Computed values

RhPd4Ni4 (I4/mmm) by r²SCAN => elastic stiffness coefficient c13 166.7 GPa, elastic stiffness coefficient c33 248.9 GPa, elastic stiffness coefficient c44 111.9 GPa, largest atomic spin magnetic moment 1.109 μ_B, Poisson's ratio νH in the Hill approximation 0.333, longitudinal sound speed in the polycrystalline material 5.232 km s⁻¹
CoCuNiTi (F-43m, cubic), Ni-site Rh, 1 in 8 by HSE => electronic DOS in a window of about ±0.4 eV centered on the Fermi energy 0.231 states/eV per atom